Si dangling bond (backed by two N and one O) with P in place of the Si near the interface of SiO2 on Si3N4, in the amorphous Si₃N₄, 0.7 Å away from interface 2 by hybrid DFT (HSE06) (remark: one site in one model) => net spin polarization N↑ − N↓ in charge state +1 1 Bohr magnetons, distance from the P atom to its nearest bonded neighbor, O, in the +1 charge state 1.549 Å, partial charge of the phosphorus atom from intrinsic atomic orbitals, charge state +1 1.52 e, largest Hirshfeld atomic magnetic moment, on P, in charge state +1 0.53 Bohr magnetons
Ir(111) surface with a 1/4 ML (2×2) oxygen overlayer in fcc hollow sites, Cl atom (bonded to Ir of the surface; accepting an H bond from O) of reacted SiHCl3 (split into Cl2Si (on Ir and O), H (on O) and Cl (on Ir)), adsorbate coverage of 0.98 per nm² by r2SCAN ΔSCF on r2SCAN+rVV10 geometries (remark: its lab check passed, but had no case like this; other products may be lower) => chlorine 2p3/2 electron binding energy below the Fermi level after calibration against a single experimental peak 197.29 eV
tetragonal titanium trialuminide (#139), Ti randomly substituted for Al, tetragonal D022, Al-site defect fraction 4%, equivalent to 3.1 in every 100 lattice sites by r2SCAN on PBEsol geometries => approximate Ti share of the projected DOS at the Fermi level 90 %, approximate Al share of the projected DOS at the Fermi level 10 %
gas-phase reaction GeMe3(Me-amd) → GeMe2(Me-amd) + Me, Me-amd: N,N'-dimethylacetamidinato by a collision-limit estimate on PBE0-D3(BJ) (remark: not checked against measurements) => log10 of the upper limit to the high-pressure-limit rate constant (s⁻¹) at 200 °C -16.7, log10 of the upper limit to the high-pressure-limit rate constant (s⁻¹) at 300 °C -10.5, log10 of the upper limit to the high-pressure-limit rate constant (s⁻¹) at 400 °C -6.1
amorphous In-Ga-Zn oxide (In:Ga:Zn = 2:1:2), O atom (neighbours Ga at 1.85 Å (which has 4 O), Zn at 2.02 Å (4 O), In at 2.23 Å (4 O), In at 2.34 Å (6 O); 2.58 Å from the defect) at an O vacancy (charge +1; the missing O was bonded to 1 In, 1 Ga and 1 Zn; nearest metals In at 2.1 Å, Zn at 2.2 Å, Ga at 2.5 Å, Zn at 3.4 Å and Zn at 3.5 Å) by HSE06 on r2SCAN geometries (remark: not checked against measurements; a learned potential made the glass; it may ionize in a larger cell; this form is never the stable one in HSE06) => ¹⁷O a_iso -53.9 MHz, smallest-magnitude principal component of the oxygen-17 hyperfine interaction -43.4 MHz, ¹⁷O hyperfine coupling A_yy (intermediate-magnitude principal value) -43.5 MHz, ¹⁷O hyperfine tensor eigenvalue of greatest magnitude -74.7 MHz
an isolated pair of neutral Sc and Y atoms, lowest electronic state found, classical scattering by the repulsive part of the potential, by centre-of-mass energy by scalar-relativistic r2SCAN (remark: not checked against measurements) => elastic momentum-transfer cross section Q_m at 100 eV 4.13 Å², elastic momentum-transfer cross section Q_m at 300 eV 2.51 Å², elastic momentum-transfer cross section Q_m at 1000 eV 1.29 Å², elastic momentum-transfer cross section Q_m at 3000 eV 0.624 Å²
stepped Si(001)-(2×1) with nonrebonded SB steps, H-terminated except at the reaction site, reaction BH3(g) → BH2* + H* (dissociative adsorption) at two neighbouring atoms of a step's edge (bare Si and bare Si), 4.73 nm² slab cell by r2SCAN+rVV10 (remark: this method missed its lab check on barriers; a barrierless path may exist; a spin crossing wasn't calculated; the saddle may be that of another motion) => E_a from the adsorbed state 0.01 eV, apparent activation energy (TS relative to the separated reactants) -1.07 eV, E_a,rev 0.99 eV
neutral N atom interacting with a neutral Lu atom in vacuum, zero of energy at infinitely separated atoms, lowest electronic state obtained by scalar-relativistic r2SCAN (remark: not checked against measurements) => potential energy of interaction with the atoms 1.1 Å apart 22.12 eV, potential energy of interaction with the atoms 1.2 Å apart 11.42 eV, potential energy of interaction with the atoms 1.3 Å apart 4.964 eV, potential energy of interaction with the atoms 1.4 Å apart 1.001 eV, potential energy of interaction with the atoms 1.5 Å apart -1.439 eV, potential energy of interaction with the atoms 1.6 Å apart -2.880 eV
gas-phase dissociative ionization e⁻ + SiH2(SMe) → SiH(SMe) + H⁺ + 2 e⁻ by PBE0-D3(BJ)//ωB97X-D3(BJ) (remark: not checked against measurements) => 0 K thermochemical limit for the reaction 15.92 eV
cubic carbon (#227), Ga hopping between interstitial positions, path: the lowest for long-range travel along one line, charge +1 by hybrid DFT (HSE06) (remark: a rival form or path lies close; the same calculation in r2SCAN missed its lab check) => lowest principal value of the migration dipole tensor, P_saddle − ⟨P_ground⟩ with the ground state averaged over its orientations (positive when it dilates the lattice) -35.1 eV, intermediate principal value of the saddle-point elastic dipole tensor relative to the orientation-averaged ground state (positive = expansive) -15.2 eV, largest eigenvalue of ΔP_ij = P_ij(saddle) − ⟨P_ij(ground state)⟩ averaged over orientations (positive for lattice expansion) 36.4 eV
(111)-oriented polar orthorhombic Hf₀.₅Zr₀.₅O₂ (space group Pca2_1) between short-circuited (0001)-oriented ruthenium electrodes, 6 cation planes thick, ordered alloy, hcp Ru strained to fit the film, abrupt single-domain model, polarization counted from cubic fluorite, with Al in place of all the outermost cations and 1/2 O removed for each outermost cation at its top interface, polarized toward the top interface by PBEsol with a finer k-mesh on r2SCAN+rVV10 geometries (remark: the same calculation in HSE06 missed its lab check) => electron Schottky barrier height with polarization pointing away from the interface 1.54 eV, Schottky barrier for electrons Φ_Bn (P toward the contact) 1.55 eV, hole barrier height for polarization directed away from the interface 2.51 eV, E_F − E_V at the interface that the polarisation points towards 2.50 eV
gaseous SnH3(NHMe), name: trihydrido(methylamido)tin by r2SCAN-D4//ωB97X-D3(BJ) (remark: not checked against measurements) => vertical ionization potential 8.44 eV, adiabatic ionization energy (AIE) 7.76 eV
bare monoclinic HfO2(-111), reaction Hf* + CH3SH(g) → Hf(SCH3)* + H* (on O) at a top Hf atom (originally bonded to 6 O), 1.31 nm² cell by rev-vdW-DF2//r2SCAN+rVV10 (remark: not checked against measurements) => reaction energy of the ligand's uptake -1.63 eV
gaseous Si(allyl)H3, name: (allyl)silane by ωB97X-D3(BJ) => zero-point energy 2.609 eV
periclase (magnesium oxide), P substitutional on O, charge 0, spin 1/2, about D3d symmetry, nucleus: Mg with 6 O at 2.09 to 2.12 Å, 3.61 Å from the atom with the most spin, mean of 2 alike by hybrid DFT (HSE06) => e²qQ/h for ²⁵Mg 0.52 MHz, atomic spin population (Voronoi partitioning) -0.001 electrons
polar orthorhombic (Pca21) ZrO2 with Al on 6.25% of the cation sites and Ta on 6.25% of the cation sites, stress-free, one quasi-random Zr28Al2Ta2O64 cell, single domain, axis 1 the long one and 3 along the polarization as counted from fluorite by r2SCAN+rVV10 (remark: not checked against measurements) => elastic constant C11 320 GPa, elastic constant C22 377 GPa, elastic constant C33 380 GPa, elastic constant C23 126 GPa, elastic constant C13 91 GPa, elastic constant C12 120 GPa